Computed values

DFT-HSE06 predicts that Bi2S3 (0001) in #167 (d_slab = 6.2 Å) has an electron affinity of 3.7 eV.

DFT-HSE06 predicts that niobium-site molybdenum in CrTi2NbN4 in #10 (1 in every 4 substituted) has an electronic DOS in a window of about ±0.4 eV centered on the Fermi energy of 0.214 states/eV per atom, a spin polarisation of the electronic states near the Fermi level of -42.26 %, a total magnetization of the cell of 10.92 Bohr magnetons and a largest on-site spin moment of 2.433 Bohr magnetons.